{"formula": "Sm3Ni6Sb5", "sg": "P63/m", "xc": "r²SCAN+rVV10", "heat of formation [eV per atom]": -0.7}
{"formula": "Al₂CS", "sg": "I4̄2d, tetragonal", "xc": "HSE", "heat of formation [eV per atom]": -0.7}